formula & space group & system & functional & remark & result \\
\hline
tetragonal GaFeRh2 & P4/mmm & - & r2SCAN meta-GGA & - & net magnetization 1.08 μB per atom \\
monoclinic Zn3MgTe4 & Pm & - & r²SCAN+D3(BJ)-ATM & - & E_f -0.65 eV atom⁻¹ \\
trigonal TaSi2C3 & P3m1 & - & HSE06 hybrid DFT & without LO-TO splitting & highest-frequency Γ mode without LO–TO splitting 817 cm^-1 \\
rhombohedral ZnNa2O2 & R-3m & constrained to the Na2NiO2 lattice & r2SCAN meta-GGA & - & D(E) averaged from about 0.2 eV below to about 0.2 eV above EF 0.602 states/eV per atom \\
CaCuPtSi2 & I-4m2 & +2.4% biaxial strain in the (001) plane & r2SCAN meta-GGA & - & computed energy band gap 0.00 eV \\
cubic perovskite MgCsCl3 & - & - & DFT (PBEsol) & - & conduction-band effective mass 0.36 mₑ \\
monoclinic MgB2O4 & C2/c & - & SevenNet-l3i5 (machine-learned potential) & - & VRH shear modulus G 73.82 GPa; Hill-averaged Young's modulus 187.4 GPa; VRH Poisson's ratio 0.270; polycrystalline P-wave velocity 8.550 km/s; transverse elastic wave velocity in the polycrystal 4.802 km/s; elastic-constant Debye temperature TD 790.7 K \\
monoclinic Sn5GeSi2C2 & Cm & - & HISS & - & D(E) averaged from about 0.4 eV below to about 0.4 eV above EF 0.032 states/eV per atom; enthalpy of mixing ΔH_mix from the Imm2 end members Sn5GeSi4 and Sn5GeC4 83.73 meV atom⁻¹ \\
monoclinic GaAl3GeO8 & Cm & - & r2SCAN meta-GGA & - & computed energy band gap 4.35 eV \\
cubic PtTiSi & F-43m & at a pressure of 8 GPa & SCAN+rVV10 & - & computed smallest direct gap 2.098 eV \\
WReTeSe3 & Pmn21 & - & r²SCAN+rVV10 & - & D(E) averaged from about 0.4 eV below to about 0.4 eV above EF 0.386 states/eV per atom; highest zone-center phonon frequency of the computed cell 272.4 cm^-1 \\
tetragonal ZrHfBa2O6 & P4/mmm & (001) in-plane biaxial strain of -2.4%, no out-of-plane cell relaxation & PET-OMat-S (machine-learned potential) & - & E_strained − E_unstrained 22.23 meV atom⁻¹; mean in-plane normal stress in the tension-positive convention -10.56 GPa \\